Calculated properties

At the r2SCAN meta-GGA level, an O atom (bonded to 3 Ga; 3.46 Å from the defect) at an O vacancy (charge +2; the missing O was bonded to 2 Ga and 1 Zn; nearest metals Ga at 1.6 Å, Ga at 2.4 Å, Zn at 2.7 Å, Ga at 3.0 Å and Ga at 3.5 Å) in amorphous In-Ga-Zn-O (In:Ga:Zn = 1:4:1) (remark: not checked against measurements; a learned potential made the glass; includes a lasting rearrangement of the glass; without the cell's charged background, about 0.2 eV higher per unit of positive charge; with the core hole its sign may differ) shows an O 1s binding energy shift without final-state effects, relative to the O average in the defect-free film of 0.63 eV and an initial-state oxygen 1s core-electron binding energy minus that of the same atom without the defect of 0.17 eV.
According to ωB97M-V/SMD//B3LYP-D4 with no outer waters, [Co(C6H12NO4)(H2O)2]⁺ dissolved in water (distorted octahedral, quartet, ligand bound by 2 alcohol OH, 1 amine N and 1 carboxyl O, protonated at coordinated alcohol O ×2; ligand, in any protonation state: bicinate) has an orbital energy of the HOMO of -9.247 eV, an energy of the lowest unoccupied molecular orbital (which may be diffuse) of 0.611 eV, an implicit solvation energy of -359.9 kJ mol⁻¹ and a dipole moment in the center-of-mass frame of 15.08 D.
According to B3LYP-D4/C-PCM with no outer waters, aqueous [Ce(C6H6NO6)(H2O)5] (distorted capped square antiprismatic, doublet, ligand bound by 1 amine N and 3 carboxyl O; ligand, in any protonation state: nitrilotriacetate) has a shortest Ce–O bond distance to the ligand's carboxyl O of 2.452 angstrom, a maximum Ce–O(carboxyl) bond distance of 2.477 angstrom, a Ce–N(amine) bond length of 2.762 angstrom, a min. Ce–water bond length of 2.632 angstrom and a maximum Ce–O distance to coordinated water of 2.708 angstrom.
At the rev-vdW-DF2//r2SCAN+rVV10 level, the ligand transfer F* + Zn(CH3)2 → CH3* + ZnF(CH3), which hands CH3 to a top Al atom (originally bonded to 2 O and 2 F) on amorphous Al2O3 with 7.2 F/nm² (1.11 nm² surface cell) (remark: r2SCAN+rVV10 missed its lab check on barriers; one patch of a glass that a learned potential made; the surface is metastable, as it has a lower form) shows an activation energy from the adsorbed state of 0.54 eV, an energy of the TS referenced to the separated reactants of 0.10 eV and a reverse activation barrier relative to the adsorbed products of 0.86 eV.